Calculated properties

At the HSE06+BSE level, TiP₂O₆F₂ (space group P-3) (at 1.5 GPa) shows an electron–hole binding energy of the lowest direct excitonic state of 1.278 eV, an energy of the first bright exciton of 3.629 eV and a real part of the complex refractive index at 589 nm with excitonic effects of 1.942.
According to G0W0+BSE, C₁₀H₁₀O₄Te₂ (space group P-1) (at 1.5 GPa) has an electron–hole binding energy of the lowest direct excitonic state of 0.901 eV, an energy of the first bright exciton of 3.789 eV and a real part of the complex refractive index at 589 nm with excitonic effects of 1.990.
According to HSE06+BSE, M'-yttrium tantalate (space group P2/c) (shear strain of +2.4% between the [010] and [001] directions) has an electron–hole binding energy of the lowest direct excitonic state of 1.091 eV, an energy of the first bright exciton of 5.489 eV and a real part of the complex refractive index at 589 nm with excitonic effects of 2.184.
According to HSE06+BSE, silver tetracyanoborate (space group P-43m) (+1.6% [001] uniaxial strain) has an electron–hole binding energy of the lowest direct excitonic state of 1.944 eV, an energy of the first bright exciton of 4.306 eV and a real part of the complex refractive index at 589 nm with excitonic effects of 1.711.
At the HSE06+BSE level, NaAg₂AlF₆ (space group Fm-3m) (at 4.5 GPa) shows an electron–hole binding energy of the lowest direct excitonic state of 1.982 eV and a real part of the complex refractive index at 589 nm with excitonic effects of 1.592.
According to HSE06+BSE, C6H11NO5 (space group P1) (+1.5% uniaxial strain along [010]) has an electron–hole binding energy of the lowest direct excitonic state of 3.202 eV and a real part of the complex refractive index at 589 nm with excitonic effects of 1.654.
According to HSE06+BSE, zirconium molybdate (space group P-3m1) has an electron–hole binding energy of the lowest direct excitonic state of 1.238 eV, an energy of the first bright exciton of 3.506 eV and a real part of the complex refractive index at 589 nm with excitonic effects of 2.144.
At the HSE06+BSE level, Sb2SeO6 (space group Ccce) shows an electron–hole binding energy of the lowest direct excitonic state of 0.342 eV.